DFT results

Compound; Space group; Functional; Result; experiment
Ba4Sc7HfZr4SbS23; P1; r²SCAN+rVV10; volume 26.7 Å³ per atom; -
alpha-Sn; -; r²SCAN+rVV10; energy of formation 0.00 eV per atom; formation enthalpy = -0.5 kcal/mol (gray, 298 K)
tetragonal HfSc2Sr2Ba2Li2O8Te2; I4/mmm; r2SCAN; "density 5.67 g/cm³; energy above competing phases 54 meV/atom; cohesive energy 5.80 eV/atom"; -
tetragonal Sc2P3N7(101) surface; P-421m; r2SCAN; ionization potential 5.54 eV; -
LiThSnP3; P-3m1; r²SCAN+rVV10, harmonic; "lowest optical phonon at Γ (negative if imaginary) by r2SCAN 28 cm⁻¹; highest phonon at Γ without the LO shift by r2SCAN 420 cm⁻¹; lowest phonon among the waves that double the cell (negative if imaginary) by r2SCAN 11 cm⁻¹; most imaginary phonon (negative, or 0 if there is none) by r2SCAN 0 cm⁻¹; top of the phonon spectrum by r2SCAN 436 cm⁻¹; mean phonon frequency by r2SCAN 214 cm⁻¹"; -
trigonal Hf2CsN3(0001) surface; P-3m1; r2SCAN; ionization potential 0.99 eV; -
rhombohedral Th3La5Ge6(11-20) surface; R3; r2SCAN; surface energy 1.07 J/m²; -
triclinic BiTlSi2O6; P-1; r2SCAN; volume 15.8 Å³ per atom; -